Calculated properties

Within GGA-PBE, Zr₃Ru₂WSi₃ (space group No. 38) (remark: doubtful: the cell and its end members may not have kept one structure) is found to have a mixing energy relative to ZrRuSi and ZrWSi in the P6̄2m structure of -34.94 meV per atom.
Zr3RuW2Si3 (space group Amm2) was studied in GGA-PBE (remark: doubtful: the cell and its end members may not have kept one structure), where its mixing energy relative to ZrRuSi and ZrWSi in the P6̄2m structure equals -26.28 meV per atom.